Calculated properties

When Ca1 Cu1 La1 Se3 (P21/m, monoclinic) is calculated with HSE06, the mean distance from La to its 6 nearest neighbours is 2.989 Å.